formula	symmetry	functional	remark	HSE06 Fermi surface complexity factor for electrons	effective mass m* of electrons along the axis of smallest mass from the HSE06 hybrid functional [m₀]	HSE06 electron effective mass along the heaviest direction [m₀]	HSE06 minimum direct CB1–CB2 splitting near the CBM [eV]	assured electron complexity factor (HSE06)	assured conduction-band density of states effective mass at the HSE06 level [m₀]
barium digermanate	#64	HSE06	-	1	0.28	0.48	0.58	1	0.33
Sr3Al3Ge2SbO14	P321	HSE06	-	1	0.43	0.44	2.28	1	0.43
MgO$_{5}$Sn$_{2}$	#63	HSE06	-	1	0.30	0.33	2.04	1	0.30
zinc orthotitanate	#95	HSE06	-	0.9	1.36	2.12	0.30	0.9	1.68
Mg2GaPN4	I-4	HSE06	-	1.5	0.47	0.64	0.05	1.5	0.68
BaO$_{3}$Zn$_{2}$	#36	HSE06	-	1	0.34	0.35	1.54	1	0.34
langasite-type Ga$_{5}$La$_{3}$O$_{14}$Zr	-	HSE06	-	1	0.37	0.50	1.05	1	0.44
CaGa$_{4}$O$_{7}$	#15	HSE06	-	1	0.37	0.39	2.84	1	0.38
GaO$_{6}$Sc$_{3}$	#148	HSE06	-	2.3	2.88	3.19	0.15	2.3	4.35
AgO$_{2}$Pt	#10	HSE06	-	2.8	0.39	1.76	1.44	1.5	0.92
GeMg$_{2}$N$_{4}$Sn	#31	HSE06	-	1	0.19	0.25	2	1	0.22
tialite (aluminium titanate)	-	HSE06	-	1	1.72	4.16	0.00	1	2.82
AsO$_{3}$Tl	#148	HSE06	-	4.8	0.86	0.90	0.68	1	0.46
BiMg$_{2}$O$_{4}$	#227	HSE06	without spin-orbit coupling	1.1	0.67	0.67	0.19	1.1	0.71
O$_{11}$Sb$_{2}$Zr$_{4}$	#15	HSE06	-	1	0.69	1.85	0.00	1	1.02
corundum-type Mg$_{4}$O$_{9}$Ta$_{2}$	-	HSE06	-	0.9	1.02	1.69	0.22	0.9	1.30